Si3CGe2 (P3m1), (11-20) surface, 5.5 Å film | DFT (PBEsol) | mean nearest-neighbor separation 2.157 Å | film thickness (nucleus to nucleus) 4.751 Å | shortest interatomic distance d_min 1.838 Å
NaBiSe2 (R3m), (11-20) surface, 9.8 Å film | DFT (PBEsol) | mean nearest-neighbor separation 2.708 Å | film thickness (nucleus to nucleus) 8.242 Å | shortest interatomic distance d_min 2.543 Å
ordered GaSe0.5S0.5 (P-3m1, #164), two-dimensional structure, 2-layer | PBE+D3(BJ) | mean nearest-neighbor separation 2.410 Å | distance between the outermost atomic planes 12.64 Å | average interlayer distance d 7.999 Å
(001) rock salt InN surface (Fm-3m, #225), slab thickness = 13.9 Å | DFT (PBEsol) | mean nearest-neighbor separation 2.312 Å | film thickness (nucleus to nucleus) 11.60 Å | shortest interatomic distance d_min 2.302 Å
ScTaC2 (R-3m), (11-20) surface, 9.5 Å film | DFT (PBEsol) | mean nearest-neighbor separation 2.129 Å | film thickness (nucleus to nucleus) 7.878 Å | shortest interatomic distance d_min 2.036 Å
(100) LaFeSi surface (P4/nmm, #129), slab thickness = 6.1 Å | DFT (PBEsol) | mean nearest-neighbor separation 2.451 Å | film thickness (nucleus to nucleus) 4.446 Å | shortest interatomic distance d_min 2.264 Å
WMo3N2 (Imm2), (100) surface, 6.3 Å film | DFT (PBEsol) | mean nearest-neighbor separation 2.061 Å | film thickness (nucleus to nucleus) 4.472 Å | shortest interatomic distance d_min 1.980 Å
Ge2PBr (Pmn21, #31), two-dimensional structure, 1-layer slab | rev-vdW-DF2 | mean nearest-neighbor separation 2.500 Å | distance between the outermost atomic planes 8.613 Å | unit cell dimension a 3.758 Å | unit-cell edge length b 4.501 Å
(001) Ni3Sn4 surface (C2/m, #12), slab thickness = 5.0 Å | DFT (PBEsol) | mean nearest-neighbor separation 2.524 Å | film thickness (nucleus to nucleus) 2.972 Å | shortest interatomic distance d_min 2.501 Å
ordered YCI0.5Br0.5 (Cm, #8), two-dimensional structure, 2-layer | PBE+D3(BJ) | mean nearest-neighbor separation 2.210 Å | distance between the outermost atomic planes 16.92 Å | average interlayer distance d 10.10 Å
(100) Sr2Ca2Bi2O surface (Imm2, #44), slab thickness = 4.8 Å | DFT (PBEsol) | mean nearest-neighbor separation 2.675 Å | film thickness (nucleus to nucleus) 4.363 Å | shortest interatomic distance d_min 2.193 Å
(100) WGeSi surface (I4mm, #107), slab thickness = 4.9 Å | DFT (PBE) | mean nearest-neighbor separation 2.524 Å | film thickness (nucleus to nucleus) 3.634 Å | shortest interatomic distance d_min 2.417 Å